Calculations on an O vacancy near the interface of orthorhombic Hf0.5Zr0.5O2(100) on amorphous Al2O3 (0.0 Å into the amorphous Al2O3 from interface 1, total charge +1, reaction: H in the O vacancy → the vacancy + H on a nearby anion) with r²SCAN (remark: one path at one site in one model; the products have a lower arrangement; not checked against measurements) yield an activation energy of the reverse reaction of 0.05 eV and a total-energy change from initial to final state of 2.65 eV.

Calculations on AlPtLu in Pnma, No. 62 (r2SCAN cell and atomic positions, with c > a > b) with PBEsol + Boltzmann transport with a constant relaxation time (remark: the same calculation in r2SCAN missed its lab check on Hall coefficients for a constant mean free path; the mean Hall coefficient's sign depends on the scattering that is assumed) yield an initial slope dρ_H/dB of the ordinary Hall resistivity for B ∥ a at 295 K (negative if electron-like) of 3.29 ×10⁻¹⁰ m³/C, an ordinary Hall coefficient R_0 at 295 K in a weak field parallel to b (negative for electron-like carriers) of 3.86 ×10⁻¹⁰ m³/C, an ordinary part of the weak-field Hall coefficient at 295 K for H//c (R_H < 0 if electron-like) of 3.81 ×10⁻¹⁰ m³/C and an orientation-averaged normal Hall coefficient at 295 K (low field, negative for n-type conduction) of 3.65 ×10⁻¹⁰ m³/C.

Calculations on a Ga atom (bonded to 4 O; 2.87 Å from the defect) at interstitial H (charge +1; as a hydroxyl; nearest metals Zn at 2.2 Å, Zn at 2.5 Å, In at 2.6 Å, In at 2.7 Å and Ga at 2.9 Å) in amorphous InGaZnO_x (In/Ga/Zn molar ratio 5/1/6) with r²SCAN (remark: not checked against measurements; a learned potential made the glass; without the cell's charged background, about 0.2 eV higher per unit of positive charge; with the core hole its sign may differ) yield a Ga 1s BE shift (initial state only) vs. mean Ga BE of the defect-free film of -0.02 eV and a Ga 1s BE shift (initial state only, same atom, defective minus pristine) of 0.07 eV.

Calculations on the Σ25(710)[001] symmetric tilt GB in fcc Ir with GGA-PBEsol (remark: the same calculation in r2SCAN missed its lab check) yield an interfacial energy of the grain boundary of 2.035 J m⁻².

Calculations on the O-site N dopant in amorphous InGaZnO (In/Ga/Zn = 3/2/1) (O site with Zn–O = 2.01 Å and In–O = 2.04, 2.10 Å before defect formation, E_F = E_CBM, chemical potentials from ½N2 and ½O2) with HSE06 (relaxed in HSE06) (remark: a learned potential made the glass; not checked against measurements, and a related check on crystals missed; one site in one model) yield an E_f (q = +1) of 5.18 eV, an E_f (q = 0) of 4.56 eV and an E_f (q = -1) of 3.56 eV.

Calculations on the gas-phase reaction ReO3(OtBu) → ReO3 + OtBu with PBE0-D3(BJ) yield a length of the Re-O bond to the dissociating ligand before dissociation of 1.828 Å, a total Wiberg-Mayer bond index to the leaving ligand of 0.87, a compliance-based force constant of the bond that breaks of 490 N/m, a QTAIM charge of the leaving ligand in the reactant of -0.42 e and an electronic dissociation energy to frozen fragments of 447 kJ mol⁻¹.

Calculations on substitutional Cu in silicon (charge +1, spin 1, about C3v symmetry, nucleus: Si with 4 Si at 2.36 Å, 7.7 Å from the atom with the most spin, mean of 6 alike) with DD-PBE0 on HSE06 geometries (remark: the ground state is unsure) yield a N↑ − N↓ in the atom's Voronoi cell of 0.013 electrons.

With r²SCAN, we obtain for Ti substituting for Al at the (211) twin boundary in θ-CuAl2 (substituting for Al 1.3 Å from the boundary plane, one solute atom per 0.74 nm²) (remark: not checked against measurements) a ΔE_seg from a substitutional site in bulk CuAl2 (negative = attractive) of -0.16 eV.

With optB88-vdW//r2SCAN+rVV10, we obtain for the reaction CF3C2H4SH → C3H4F3S* + H* (by S-H scission) on bare Mo(110) (1.12 nm² cell) (remark: not checked against measurements) a reaction energy with the products still adsorbed, referenced to the separated reactants of -3.21 eV.

Calculations on gaseous CClI3 (name: chlorotriiodomethane) with ωB97M-V//ωB97X-D3(BJ) yield an I(5p) character of the hole left by vertical ionisation of 100 % and an RMS radius of the orbital vacated by vertical ionization of 2.5 Å.

With RPBE on rescaled r2SCAN geometries, we obtain for F interstitial migration in AlSc in Pm-3m, No. 221 (remark: not checked against measurements) a migration barrier for 3D diffusion without ZPE correction of 0.86 eV and a ZPE-corrected 3D migration barrier (ZPE from r2SCAN) of 0.87 eV.

Calculations on w-Al0.75Sc0.25N:La with La at 16.7% of cation sites ((0001) growth plane, +1% biaxial strain, disorder represented by a single quasi-random Al28Sc12La8N48 supercell) with LDA (remark: not checked against measurements) yield a static dielectric tensor component ε_11 = ε_22 at constant strain (3 ∥ c) of 13.35 and a c-axis static dielectric constant, strain-clamped of 17.26.

Calculations on gaseous GeH(PMe3) (name: hydrido(trimethylphosphine)germanium) with ωB97M-V//ωB97X-D3(BJ) (remark: not checked against measurements) yield an electron affinity E(optimized neutral) − E(optimized anion) of 0.32 eV.

With PBEsol + Boltzmann transport with a constant relaxation time, we obtain for cementite-type Pd3P (structure optimized with r2SCAN, axes chosen so that b > a > c) (remark: the same calculation in r2SCAN missed its lab check on Hall coefficients for a constant mean free path) an initial slope dρ_H/dB of the ordinary Hall resistivity for B ∥ a at 295 K (negative if electron-like) of 0.617 ×10⁻¹⁰ m³/C, an ordinary Hall coefficient R_0 at 295 K in a weak field parallel to b (negative for electron-like carriers) of -1.17 ×10⁻¹⁰ m³/C, an ordinary part of the weak-field Hall coefficient at 295 K for H//c (R_H < 0 if electron-like) of -1.68 ×10⁻¹⁰ m³/C and an orientation-averaged normal Hall coefficient at 295 K (low field, negative for n-type conduction) of -0.742 ×10⁻¹⁰ m³/C.

With HSE06 + Boltzmann transport with a constant mean free path, we obtain for In3Rh2Ti3 in P-62m, No. 189 (relaxed using the r2SCAN functional) (remark: the same calculation in r2SCAN missed its lab check; so anisotropic that a polycrystal's value can lie far from the mean) an apparent carrier density 1/(e·abs(⟨R_H⟩)) at 295 K of 0.746 ×10²² cm⁻³ and a Hall mobility at 295 K normalized to a 1 nm mean free path of 2.30 cm²/(V s).

With transition-state theory on r2SCAN+rVV10 (no better than guessing on published processes), we obtain for the initial uptake of HfCl4 after the inhibitor acetic acid (100 Pa; a layer with a one-molecule gap in each cell wherever it stays) on amorphous Si3N4 with 4.3 NH2 and 4.3 NH per nm² versus amorphous SiO2 with 4.1 OH per nm² (precursor at 10 Pa) (remark: this method missed its lab check on sticking probabilities; first steps on ideal surfaces, not a film's selectivity; one patch of a glass that a learned potential made; the slab has a lower form; this approach missed its lab check on selectivity; uptake on Si3N4 may be too high; uptake on SiO2 may be too low) a log10 of the ratio of the uptake rate on Si3N4 to that on SiO2 at 150 °C of 0.0 and a log10 of the ratio of the uptake rate on Si3N4 to that on SiO2 at 250 °C of 0.2.

Calculations on Zn substituting for one Co atom at a depth of 0.1 Å in Co/Si-terminated CoSi(100) with rev-vdW-DF2 yield a signed vertical distance of Zn above the clean slab's top atoms of 0.30 Å, an off-centre displacement of the zinc atom of 0.38 Å, a Zn–Si nearest-neighbour distance of 2.41 Å, a Zn–Co nearest-neighbour distance of 2.64 Å, a partial charge on Zn from Bader analysis of 0.13 e and a maximum relaxation distance of any host atom of 0.16 Å.

Calculations on Cl on O's site in amorphous InGaZnO4 (cooled at 270 K/ps) (at an O site originally bonded to Ga at 1.82 Å, Ga at 1.84 Å, In at 2.31 Å) with DD-PBE0 (remark: a learned potential made the glass; not checked against measurements; one site in one model; may include the glass's own relaxation; includes a lasting rearrangement of the glass) yield a (+/-) charge transition level below the CBM of 0.20 eV.

Calculations on a C-on-N substitution adjacent to a N monovacancy in aluminum nitride (charge -1, spin 1/2, about Cs symmetry, nucleus: Al with 2 N at 1.90 Å and 1 C at 1.92 Å, 3.15 Å from the atom with the most spin) with HSE06 (remark: the isotropic part lacks core polarization) yield a smallest-magnitude principal component of A(²⁷Al) of 166 MHz, a principal ²⁷Al hyperfine coupling of second-largest magnitude of 166 MHz and a largest-magnitude principal value of the ²⁷Al hyperfine tensor of 202 MHz.

With r²SCAN, we obtain for the hcp Ru(0001) / hcp Ru(0001) interface with 12.3 C atoms per nm² inserted (stack given from the bottom upwards, close-packed rows aligned) (remark: an idealized interface) a Bader charge per area on the C (positive = electron loss) of -9.5 e/nm².

Calculations on the reactant complex of the gas-phase ligand exchange RhCp(CO)2 + Al(CH3)3 → Rh(CH3)(CO)2 + Al(CH3)2Cp (singlet state) with ωB97X-D3(BJ) yield a length of the Rh–C bond that is cleaved in the reaction of 2.21 Å, a MBO(Rh–C) for the bond broken during the reaction of 1.85, a length of the Al–C bond that is cleaved in the reaction of 1.98 Å, a MBO(Al–C) for the bond broken during the reaction of 1.06, a Rh–C distance (bond formed in the reaction) of 3.65 Å and a Mayer bond order (MBO) of the Rh–C bond created during the reaction of 0.00.

With LAK on r2SCAN geometries, we obtain for an H atom (of a hydroxyl; nearest O at 0.978 and 2.07 Å; its O has Ga at 2.12 Å (which has 6 O), In at 2.18 Å (6 O), In at 2.33 Å (6 O)) at interstitial H (charge +1; as a hydroxyl; nearest metals In at 2.6 Å, In at 2.8 Å, Ga at 2.8 Å, In at 2.9 Å and Ga at 3.1 Å) in amorphous In-Ga-Zn oxide (In:Ga:Zn = 2:1:1) (remark: such values missed their lab check, which had only other elements; a learned potential made the glass) a nuclear quadrupole coupling constant C_Q of ²H of 0.262 MHz and an asymmetry parameter of the nuclear quadrupole interaction of 0.06.

With r2SCAN+rVV10//rev-vdW-DF2, we obtain for direct dissociation of CO* to adsorbed C and adsorbed O over W(110) (remark: the same calculation in rev-vdW-DF2 missed its lab check) a barrier height from the adsorbed reactant to the transition state of 0.70 eV and an E_TS − E(gas-phase reactant) of -1.63 eV.

Calculations on a freestanding (100)-oriented HfO2 thin film 6 cation layers thick, cut from the ferroelectric orthorhombic Pca2_1 phase (bulk P along [001], HF surface density of 1 per 25 Å² on each of the two faces) with HSE06 on r2SCAN+rVV10 geometries (remark: not checked against measurements; sensitive to the arrangement of H; the k-mesh can miss a band edge) yield an electron affinity measured from the bulk E_C to the mean of the two surface vacuum levels of 2.70 eV.

Calculations on the gas-phase electron–GaFI2 collision process yielding the GaFI⁺ fragment ion, a neutral I atom and 2 free electrons with ωB97M-V//ωB97X-D3(BJ) (remark: not checked against measurements) yield a thermochemical onset at 0 K of 10.85 eV.

Calculations on the surface reaction SiHF* → SiH* + F* on the Ni-terminated δ-Ni2Si(100) surface (axes b < a < c) with harmonic transition-state theory on r2SCAN+rVV10//rev-vdW-DF2 (remark: the same calculation in rev-vdW-DF2 missed its lab check on barriers) yield a log₁₀ of the forward rate constant k_f (s⁻¹) at 200 °C of -2.8, a log₁₀ of the forward rate constant k_f (s⁻¹) at 300 °C of -0.1, a log₁₀ of the forward rate constant k_f (s⁻¹) at 400 °C of 1.8 and a 300 °C reverse rate constant per site at unit coverages, log10(k/s⁻¹) of 5.9.

With transition-state theory on RPBE with PBEsol's prefactor, we obtain for one adsorbed Ir atom on an Rh(110) substrate (remark: the same calculation in r2SCAN+rVV10 missed its lab check on barriers; functionals disagree on its spin) a k_hop per path along the easiest direction (T = 25 °C) of 11 s⁻¹, a k_hop per path along the easiest direction (T = 100 °C) of 1900 s⁻¹, a k_hop per path along the easiest direction (T = 250 °C) of 640000 s⁻¹ and a k_hop per path along the easiest direction (T = 400 °C) of 1.6e+07 s⁻¹.

With rev-vdW-DF2, we obtain for the decomposition of CHCHCHCC* to CHCHCH* + C2* on Si-terminated CoSi2(111) with an overlayer of 16.1 Si atoms nm⁻² (in-plane cell area 1.12 nm²) (remark: not checked against measurements; the products may have a lower form, or attract) an energy of reaction with all species adsorbed separately of 1.54 eV.

With a collision-limit estimate on ωB97M(2)//PBE0-D3(BJ), we obtain for the gas-phase reaction LaCl3(OMe2) → LaCl3 + Me2O (remark: not checked against measurements) an upper limit of log10 k∞ (k∞ in s⁻¹) at 200 °C of 4.7, an upper limit of log10 k∞ (k∞ in s⁻¹) at 300 °C of 7.0 and an upper limit of log10 k∞ (k∞ in s⁻¹) at 400 °C of 8.6.

Calculations on an O atom (bonded to 4 In at 2.11 to 2.26 Å) in amorphous In-Ga-Zn oxide (In:Ga:Zn = 10:1:1) (defect-free, quenched sample 4) with LAK on r2SCAN geometries (remark: such values missed their lab check; a learned potential made the glass) yield a ¹⁷O C_Q of 0.90 MHz.

Calculations on the cleavage of the Si-N bond in Si(NH2)2F-NHSiH3 (a Si3N4 model cluster) by aqueous F⁻ (2 additional explicit waters, etchant concentration 1 mol/L, associative mechanism, alternative to the lowest-energy path located) with ωB97M-V/C-PCM//B3LYP-D4 (remark: this method missed its lab check; ωB97M-V's Si-N barriers are far below those from measured etch rates) yield a maximum Gibbs energy rise from the reactants or any minimum to a later transition state at 25 °C of 67.4 kJ mol⁻¹.

With r2SCAN with semicore states, we obtain for an O atom (bonded to 1 Ga and 3 Zn at 1.88 to 2.15 Å) in amorphous InGaZnO_x (In/Ga/Zn molar ratio 1/1/2) (quenched structure 4, no defects) (remark: such values missed their lab check; a learned potential made the glass) a ¹⁷O C_Q of 2.61 MHz.